Task: estimate the HISS + transition-state theory with r2SCAN prefactors result for an O vacancy in amorphous In-Ga-Zn oxide (In:Ga:Zn = 1:3:6) (154-atom sample no. 8) (remark: a learned potential made the glass; not checked against measurements).
Answer: common logarithm of the defect's diffusion coefficient in cm² s⁻¹, charge state +2, 100 °C -15.5, common logarithm of the defect's diffusion coefficient in cm² s⁻¹, charge state +2, 200 °C -12.5, common logarithm of the defect's diffusion coefficient in cm² s⁻¹, charge state +2, 300 °C -10.7 and common logarithm of the defect's diffusion coefficient in cm² s⁻¹, charge state +2, 400 °C -9.4

Q: What does HSE06 (relaxed in HSE06) + transition-state theory with r2SCAN prefactors give for a-In-Mg-O (In:Mg = 5:1) containing an H_i defect (S2 (145-atom structural model)) (remark: a learned potential made the glass; the activation energy is too high, to judge by measurements on In-Ga-Zn oxides)?
A: The common logarithm of the defect's diffusion coefficient in cm² s⁻¹, charge state +1, 100 °C is -20.9, the common logarithm of the defect's diffusion coefficient in cm² s⁻¹, charge state +1, 200 °C is -16.7, the common logarithm of the defect's diffusion coefficient in cm² s⁻¹, charge state +1, 300 °C is -13.9 and the common logarithm of the defect's diffusion coefficient in cm² s⁻¹, charge state +1, 400 °C is -12.0.